Calculations on Ru substituting for Si at the (113) twin boundary in C54 TiSi2 (one solute atom per 0.72 nm², with a the shortest axis and c the longest) with PBEsol (remark: not checked against measurements) yield a lowest segregation energy, referenced to a substitutional site in bulk TiSi₂ (negative values favour segregation) of -2.25 eV.
Calculations on substitutional Ni on a Si site at the C54 TiSi₂(001)/Si-terminated 3C-SiC(111) coincidence interface (one solute atom per 0.59 nm², matched at 3:7 surface cells, rotated by 10.7°, SiC strained by 1.6% and 1%, with a the shortest axis and c the longest) with r²SCAN (remark: not checked against measurements; an idealized interface, with no sites tried inside the SiC) yield a lowest segregation energy, referenced to a substitutional site in bulk TiSi₂ (negative values favour segregation) of -2.40 eV.